Ti5Ru(10-10) [P6_3/mmc, no. 194], 4.7 Å film / r2SCAN / calculated bandgap 0.00 eV
Li4Mg4Bi3As [P-43m, no. 215] / DD-r²SCANH / calculated bandgap 1.38 eV
double perovskite Ca2AlTaO6 / mTASK / calculated bandgap 5.53 eV
Sc3Zr2N4 [R-3m], (10-11) surface, 5.5 Å film / PBEsol / calculated bandgap 0.00 eV
PuCu2Si2 [I4/mmm, no. 139] / HSE06 (remark: not the ground state) / calculated bandgap 0.00 eV
Ba3Ca3As4P2 [R32, no. 155] / GW (G₀W₀@HSE06) / calculated bandgap 1.00 eV
Hf3Ti2S4Se6 [Cm, no. 8] / HSE06+D3(BJ) / calculated bandgap 0.76 eV
ZrNbMn2(110) [P4/mmm, no. 123], 4.3 Å film / PBEsol / calculated bandgap 0.00 eV
Ag5Cu4(010) [Fmmm, no. 69], 8.1 Å film / HSE06 / calculated bandgap 0.00 eV
TaMnPt2(100) [I4/mmm, no. 139], 7.7 Å film / r2SCAN / calculated bandgap 0.00 eV
TiMnIrZn, (110) surface slab, about 8 Å thick, with Ta for the outermost Ti / HSE06 / calculated bandgap 0.00 eV
TaRu3 [P6_3/mmc, no. 194] / HSEsol / calculated bandgap 0.00 eV
VSn2PtS8 [Cm, no. 8], two-dimensional (2D) nanosheet, 1 layer / HSE06+D3(BJ) / calculated bandgap 1.48 eV
PtNi2, (001) film, about 11 Å thick, with Co for the outermost Ni / HSE06 / calculated bandgap 0.00 eV
Pb5S2SeTe2(010) [C2/m, no. 12], 4.4 Å film / HISS / calculated bandgap 2.09 eV
HfTiS4 [Imma] / r2SCAN / calculated bandgap 0.17 eV